C1 N4 Si2 (Aea2, orthorhombic), calcium substitutional on carbon (CaC) by hybrid DFT (HSE06) (remark: this charge state isn't settled) -> nearest-neighbor Ca-N distance (charge state -1) 2.22 Å, Ca dopant offset from the lattice site at q = -1 1.89 Å, nearest-neighbor Ca-N distance (charge state -2) 2.06 Å, Ca dopant offset from the lattice site at q = -2 1.76 Å